First-principles data

- MoAl5 (space group P6322), (10-10) surface, 12.7 Å film: LDA work function 4.2 eV
- Na3SbSe2S2 (space group Fmm2): PET-OMat-S (machine-learned potential) elastic Debye temperature 182.2 K
- tetragonal Zr2Fe, (101)-oriented surface, t_film = 10.4 Å: LDA work function 4.0 eV
- anatase hafnium(IV) oxide, neutral hafnium vacancy defect, O-rich limit, 30-atom supercell: PBE formation energy 7.0 eV
- GeSi7 (space group P-43m), neutral Si vacancy (next to 1 Ge and 3 Si), 32-atom cell, Ge-rich: PBEsol (remark: doubtful: it includes the strain energy of another functional's geometry) formation energy 3.6 eV
- CsCl-type CsI (space group Pm-3m): PBE0@PBE calculated band gap 5.7 eV [lab value: band gap = 6.37 eV]
- PbGeSi (space group C2): vdW-DF-C09 density of states within about 0.4 eV of the Fermi level 0.299 states/eV per atom
- ordered RuSbTe0.5S0.5 (space group P21, no. 4): PBE formation energy -0.3 eV/atom
- alpha-lithium metagallate (space group R-3m, no. 166), (11-20)-oriented surface, t_film = 5.8 Å: PBE (remark: doubtful: it includes the strain energy of another functional's geometry) surface energy 1.5 J/m2
- Mg5ZnO6 (space group C2/m), neutral Zn-on-Mg antisite (site 1 of 3), 24-atom cell: PBE calculated widest gap near the Fermi level 3.183 eV, calculated gap between filled and empty levels 3.183 eV
- HfSiC2 (space group P63mc), (11-20) surface, 6.7 Å film: HSE06@PBE calculated smallest direct gap 1.822 eV
- HfSnO4 (space group P21/m), (010) surface, 6.9 Å film: revPBE (remark: doubtful: it includes the strain energy of another functional's geometry) surface energy 0.9 J/m2
- NiPt5GeSi5 (space group Pm, no. 6): LDA density of states within about 0.4 eV of the Fermi level 0.236 states/eV per atom
- tetragonal zirconium(IV) oxide, (100)-oriented surface, t_film = 9.0 Å: LDA (remark: doubtful: it includes the strain energy of another functional's geometry) surface energy 1.8 J/m2 [lab value: ZrO2 (tetragonal, P42/nmc): mean surface energy = 0.9 J/m² (nanostructure, surface enthalpy, nanocrystalline samples, area from XRD crystallite size, oxide melt solution calorimetry)]
- baddeleyite-type TiO2 (space group P21/c), (010) surface, 9.7 Å film: PBE ionization potential 4.1 eV [lab value: TiO2 (phase not stated): ionisation energy = 7.3 eV]
- GaAs (gallium monoarsenide), thin film exposing the (110) face, t ≈ 8 Å, outermost As atoms replaced with Sb: MS2 electron affinity 4.0 eV